gas-phase oxidative addition Ir(MeC(NMe)2)(CO)2 + Si2H6 → Ir(MeC(NMe)2)(SiH3)2(CO)2, Me-amd: N,N'-dimethylacetamidinate | ωB97X-D3(BJ) | net atomic charge of Ir in the product from Hirshfeld population analysis: 0.08 e